DFT results

* WRh4 in I4/m: rMS-RPBEl formation energy -0.16 eV/atom
* Lu2RhNi3 in R-3m: GGA-PBEsol formation energy -0.58 eV/atom
* CaBe3 in P63/mmc: GGA-PBEsol formation energy 0.24 eV/atom
* MgInCu in P4/nmm: PET-MAD-S 1.6 (machine-learned potential) formation energy -0.05 eV/atom
* PtAg in P-6m2: LDA formation energy -0.03 eV/atom
* MgZnSiO4 in Cmc21: HSE formation energy -2.31 eV/atom
* InAl2P2Sb in I-4m2: LDA formation energy -0.29 eV/atom
* Rb2Cu2SeTe in P-6m2: HSE formation energy -0.76 eV/atom
* PdGaIn4 in P4/mmm: LDA (remark: doubtful: it includes the strain energy of another functional's geometry) formation energy -0.22 eV/atom
* LaInO3 in P21/m: MS1 (remark: doubtful: it includes the strain energy of another functional's geometry) formation energy -2.59 eV/atom
* Cu2InGaS4 in I-42m: PBEsol+D3(BJ) (remark: doubtful: it includes the strain energy of another functional's geometry) formation energy -0.61 eV/atom
* D019 Ti3In: PET-MAD-S 1.6 (machine-learned potential) formation energy -0.19 eV/atom
* tetragonal YNbO4 in I41/a: SevenNet-0 (machine-learned potential) formation energy -3.13 eV/atom
* Co2NiSi3 in C2/m: GGA-PBEsol formation energy -0.49 eV/atom
* LaY3Se8 in Cm: HSE formation energy -1.81 eV/atom
* WRhPtNi in I-4m2: optB86b-vdW formation energy -0.26 eV/atom
* MgZrF6 in R-3: PET-MAD-S 1.6 (machine-learned potential) formation energy -3.99 eV/atom
* Na2Au2Ba2TeSe3 in P1: r²SCAN formation energy -1.35 eV/atom
* AgCuHfSe3 in Cmcm: PET-OMat-S (machine-learned potential) formation energy -0.66 eV/atom
* Sc4Al3 in P6/mmm: PET-OMat-S (machine-learned potential) formation energy -0.31 eV/atom
* Sc2SeS2 in Pm: GGA-PBEsol formation energy -1.86 eV/atom
* PtTe2 in I4/mmm: LDA (remark: doubtful: it includes the strain energy of another functional's geometry) formation energy 0.25 eV/atom [lab value: PtTe2 (P-3m1): formation enthalpy -14 kcal/mol (298 K)]
* NaO3 in Imm2: HSE formation energy -0.36 eV/atom
* V2PtC in R3m: r²SCAN-L formation energy -0.59 eV/atom
* LaHTeSe in Pm: MS1 formation energy -1.14 eV/atom
* NiAg4Cu2 in I4/mmm: GGA-PBEsol formation energy 0.23 eV/atom
* Ca2LiO2Br in R-3m: r²SCAN formation energy -2.60 eV/atom
* Sr2CaIn2As4 in C2/m: GGA-PBEsol formation energy -0.80 eV/atom
* Y2ScAg3 in P4/mmm: r²SCAN formation energy -0.32 eV/atom
* AgTi4 in I4/mmm: vdW-DF-cx formation energy -0.02 eV/atom
* SrZnAs in C2/m: GGA-PBEsol formation energy -0.76 eV/atom
* MgCu4P2 in P42/mnm: r²SCAN formation energy -0.26 eV/atom